Calculated properties

Calculations on the polar Pca2₁ phase of Hf$_{0.5}$Zr$_{0.5}$O$_2$ with 6.25 cat.% Tm and compensating vacancies on 1.56% of O sites (fully relaxed, one Hf$_{15}$Zr$_{15}$Tm$_2$O$_{63}$ SQS, uniform switching through the tetragonal P4_2/nmc structure) with HSE06 on r2SCAN+rVV10 geometries (remark: not checked against measurements) yield a switching barrier of 44.1 meV per formula unit. With RPBE//r2SCAN+rVV10, we obtain for the reaction O-H* + MoO2Cl2 → O-MoO2Cl* + HCl (first ligand exchange) on ($\bar{1}$11) surface of monoclinic ZrO$_2$, hydroxylated with 2.3 terminal and 2.3 bridging OH plus 2.3 H$_2$O per nm² (periodic cell with a 1.33 nm² cross section) (remark: not checked against measurements; other bonds change too) a reaction energy (from the separated reactants to the separated products) of -0.10 eV, a reaction energy (from the separated reactants to the adsorbed products, before desorption) of -0.11 eV and a desorption energy of the gaseous product of 0.00 eV. With r2SCAN on r2SCAN+rVV10 geometries, we obtain for intact adsorbed hexafluoroacetylacetone (enol) on bare Ge(100) in the p(2×2) buckled-dimer reconstruction (coverage = 0.78/nm2) a shift of the vacuum level by the adsorbate (relative to the adsorbate-free surface) of 0.41 eV. With DD-r2SCAN, we obtain for the bismuth-nitrogen pair (Bi$_\text{Si}$–N$_\text{i}$) in c-Si (M$_{tot}$ = 0 μ_B at q = +2, M$_{tot}$ = 1 μ_B at q = +1) (remark: such values missed their lab check) a relaxation energy (charge +2, from the geometry of charge +1) of 0.18 eV, a Huang Rhys factor (charge +2, from the geometry of charge +1) of 9.7, an effective phonon energy (charge +2, along the +2/+1 configuration coordinate) of 19 meV, a relaxation energy (charge +1, from the geometry of charge +2) of 0.12 eV, a Huang Rhys factor (charge +1, from the geometry of charge +2) of 6.6 and an effective phonon energy (charge +1, along the +2/+1 configuration coordinate) of 19 meV. With ωB97X-D3(BJ), we obtain for gaseous MoF5(NiPr2)⁻ (doublet, anion of: (diisopropylamido)pentafluoromolybdenum) a largest F-Mo-N angle of 176 degrees. Calculations on P diffusion along the coincidence interface of Rh(111) with Si-terminated 3C-SiC(111) (matched at 4:3 surface cells, rotated by 30°, SiC strained by 0.7% and 0.7%) with RPBE (remark: the same calculation in r2SCAN missed its lab check; an idealized interface) yield an activation energy including any defect formation (along [-101]) of 1.76 eV, an activation energy including any defect formation (along [1-21]) of 1.76 eV, an activation energy in the easiest direction minus the bulk's of -0.14 eV and an activation energy in the easiest direction minus the bulk's, plus the segregation energy of -0.77 eV. Calculations on an ordered monolayer of the amine C12H27N (R-NH2 → RNH2*, R = dodecyl) on bare MgO(100) (4.55 molecules per nm², 2 per cell) with rev-vdW-DF2 (remark: this kind of calculation missed its lab check; such changes were mostly too negative) yield a change in work function on coating (the step in the vacuum level, with no band bending) of -1.49 eV. Calculations on the In interstitial at the a-SiO$_2$/a-InGaZnO$_4$ interface, structural model 2 (d = 0.6 Å from interface 1 into a-SiO$_2$, bonding: 6 O (q = +3), 6 O (q = +1)) with r2SCAN (remark: one site in one model; a metastable level in HSE06; the same calculation in HSE06 missed its lab check) yield a transition level above valence band of amorphous InGaZnO4 (+2/+1) of 0.95 eV. With optB88-vdW//rev-vdW-DF2, we obtain for H$_2$* → 2 H* on Si-terminated WSi$_2$(112) (tetragonal phase) at 12.1 O nm⁻² precoverage (simulation cell of 1.24 nm² in the surface plane) (remark: the same calculation in rev-vdW-DF2 missed its lab check on clean surfaces' barriers; the surface itself rearranges; the layer rearranges into a higher form than its reference, and a lower one may exist; the barrier may be too high, as the path starts above the reactants' lowest state; may include a further rebuilding of the surface; the products may have a lower form, or attract) a reverse activation barrier from the separately adsorbed products of 0.92 eV. With LAK on r2SCAN geometries, we obtain for CdTe (F-43m) with Cu on 3.12% of the Cd sites (4.5×10²⁰ cm⁻³) (periodic array of neutral dopants, at the undoped r2SCAN+rVV10 lattice, no spin-orbit coupling) (remark: not checked against measurements) a Fermi level below the valence band edge (undoped host with as many holes in rigid bands) of 0.126 eV and a density of states at the Fermi level (undoped host with as many holes in rigid bands) of 5.5e+21 per eV per cm³. With ωB97M-V//r2SCAN+rVV10, we obtain for the reaction PbI2* → Pb vacancy + PbI2(g) at a top Pb atom (originally bonded to 7 F) on (111) surface of β-PbF$_2$ (lateral cell area of 1.35 nm²) (remark: not checked against measurements; may include a rearrangement of the surface; the vacancy's form may be peculiar to r2SCAN+rVV10) a desorption energy of the etch product of 2.79 eV. With HSE06, we obtain for the indium-vacancy pair (In$_\text{Zn}$–Vac$_\text{Zn}$) in wurtzite ZnO (P6$_3$mc) (energetically preferred configuration in each charge state) (remark: not checked against measurements) a lowest principal value of the elastic dipole (positive if it expands the crystal) (charge -1, Fermi level at the valence band top) of 1.4 eV, a middle principal value of the elastic dipole (positive if it expands the crystal) (charge -1, Fermi level at the valence band top) of 7.2 eV and a highest principal value of the elastic dipole (positive if it expands the crystal) (charge -1, Fermi level at the valence band top) of 7.3 eV. With ωB97M-V/SMD//B3LYP-D4 with 12 explicit outer waters, we obtain for the aqueous equilibrium [Sn(C2H9N2)(OH)(H2O)2]²⁺ ⇌ [Sn(C2H8N2)(OH)]⁺ + 2 H2O + H⁺ (ligand, in any protonation state: ethylenediamine) (remark: this method missed its lab check; the method's mean absolute error on like measurements is 1.6 log units) a pKa at 25 °C of 5.2 and a standard Gibbs energy of reaction at 25 °C of 29.9 kJ/mol. Calculations on the reaction of cyclopentadienylzirconium trichloride (ZrCpCl3*) with AlI$_3$* to ZrCpCl2* + AlClI$_3$* on Al-terminated D0_23 ZrAl$_3$(110) with harmonic transition-state theory on r2SCAN+rVV10//rev-vdW-DF2 (remark: the same calculation in rev-vdW-DF2 missed its lab check on barriers; the saddle has no imaginary mode on a rigid slab; the saddle is mainly another motion than the bond's breaking; further bonds break past the saddle) yield a log10 of the forward rate constant in s⁻¹ (200 °C, per site at unit coverages) of 7.2, a log10 of the forward rate constant in s⁻¹ (300 °C, per site at unit coverages) of 8.3, a log10 of the forward rate constant in s⁻¹ (400 °C, per site at unit coverages) of 8.9 and a log10 of the backward rate constant in s⁻¹ (300 °C, per site at unit coverages) of 13.1. Calculations on an O atom (bonded to 2 Ga and 1 Zn; to 2 Ga and 2 Zn without the defect; 2.67 Å from the defect) at interstitial H (charge +1; as a hydroxyl; nearest metals Zn at 2.3 Å, Zn at 2.4 Å, Ga at 2.5 Å, Zn at 2.5 Å and Zn at 2.5 Å) in gallium zinc oxide (amorphous, 1 Ga per 2 Zn) with r2SCAN (remark: such values missed their lab check; a learned potential made the glass) yield a quadrupole coupling C_Q of ¹⁷O of 4.81 MHz and a field-gradient asymmetry η of 0.28. Calculations on a Ga atom (bonded to 5 O; 3.17 Å from the defect) at interstitial H (charge -1; as H on metal; nearest metals Ga at 1.5 Å, In at 2.3 Å, Ga at 3.2 Å, In at 3.3 Å and Ga at 3.3 Å) in indium gallium oxide (amorphous, 1 In per 1 Ga) with HSE06 on r2SCAN geometries (remark: such values missed their lab check; a learned potential made the glass; usually not the lowest form at this charge) yield a quadrupole coupling C_Q of ⁷¹Ga of -19.8 MHz.